Q: What does EAM (force field) give for ZrTiPt in P4/nmm?
A: The incompressibility is 135 GPa.

Task: estimate the vdW-DF-cx result for Ca2Rh3Ni in R-3m (remark: doubtful: it includes the strain energy of another functional's geometry).
Answer: formation energy -0.37 eV per atom

Q: What does HSE03 give for In3P2 in P-3m1 (remark: doubtful)?
A: The D(E) averaged from about 0.2 eV below to about 0.2 eV above E_F is 0.303 states/eV per atom.

Task: estimate the DFT (r2SCAN) result for Ba3Ti2Se6 in I4/mmm (on the lattice of Ba3Ti2S6).
Answer: minimum optical phonon frequency ω_min at the Γ point (imaginary modes negative) 40.57 1/cm